formula  theory  remark  result
Ti adatom on free-standing penta-PdSe$_{2}$ monolayer  dielectric-dependent range-separated hybrid r2SCAN  -  favoured charge state q for E$_{F}$ in the middle of the gap 0.00 e; stable charge state, max. 1 e; lower limit of the stable charge-state range -1 e
an adatom of Al on free-standing monolayer 2H-WS2  dielectric-dependent range-separated hybrid r2SCAN  -  favoured charge state q for E$_{F}$ in the middle of the gap 1 e; stable charge state, max. 1 e; lower limit of the stable charge-state range 0.00 e
Ba-for-Mo substitution in a freestanding 2H-phase MoS$_{2}$ monolayer  rev-vdW-DF2  a further charge may be stable  favoured charge state q for E$_{F}$ in the middle of the gap 0.00 e
adatom of H on free-standing monolayer WSe2 (2H) under 2% biaxial tension  HSE  a charge is only barely stable  favoured charge state q for E$_{F}$ in the middle of the gap 1 e; stable charge state, max. 1 e; lower limit of the stable charge-state range -1 e
Pd on N's site in free-standing monolayer h-BN  rev-vdW-DF2  -  favoured charge state q for E$_{F}$ in the middle of the gap 0.00 e
zirconium atom replacing selenium in a free-standing 1T-ZrSe$_{2}$ monolayer  dielectric-dependent range-separated hybrid r2SCAN  a further charge may be stable  favoured charge state q for E$_{F}$ in the middle of the gap 2 e; stable charge state, max. 2 e; lower limit of the stable charge-state range -1 e
Mo on Se's site in free-standing monolayer 2H-MoSe2  dielectric-dependent range-separated hybrid r2SCAN  -  favoured charge state q for E$_{F}$ in the middle of the gap 0.00 e; stable charge state, max. 1 e; lower limit of the stable charge-state range -1 e
germanium atom replacing sulfur in a free-standing 1T-HfS$_{2}$ monolayer  HSE  a further charge may be stable; a charge is only barely stable  favoured charge state q for E$_{F}$ in the middle of the gap 2 e; stable charge state, max. 2 e; lower limit of the stable charge-state range -1 e
isolated Pd adatom on an unsupported InSe monolayer  r2SCAN+rVV10  -  favoured charge state q for E$_{F}$ in the middle of the gap 0.00 e
Co-for-Mo substitution in a freestanding 2H-phase MoTe$_{2}$ monolayer  HSE  -  favoured charge state q for E$_{F}$ in the middle of the gap 0.00 e; stable charge state, max. 1 e; lower limit of the stable charge-state range -1 e
interstitial Co inside the layer in free-standing monolayer 1T-PtSe2  dielectric-dependent range-separated hybrid r2SCAN  -  favoured charge state q for E$_{F}$ in the middle of the gap 0.00 e; stable charge state, max. 1 e; lower limit of the stable charge-state range -1 e
carbon atom replacing tin in a free-standing 1T-SnS$_{2}$ monolayer  r2SCAN+rVV10  a further charge may be stable  favoured charge state q for E$_{F}$ in the middle of the gap 0.00 e